In3GaSe3S (space group P3m1, No. 156), +1% isotropic strain within the (0001) plane by LDA (remark: doubtful: the gap is so narrow that the bands may be inverted) => harmonic mean of the directional hole effective masses 0.084 m_0
EuZnS2 (space group R-3m, No. 166) by PBE => Fermi-surface average of v_F 1.370 10⁵ m/s, maximum local spin moment 6.594 μB